Crystal  Symmetry  Functional  Heat of formation [eV per atom]
orthorhombic InAsSe3  No. 36  r2SCAN+rVV10  -0.4
Mo2TcSe3  P21/m  r²SCAN  -0.6
monoclinic Cu2HgSiTeS3  No. 8  HSE  -0.4
Ba4InTaO8  Cmmm  r²SCAN  -3.0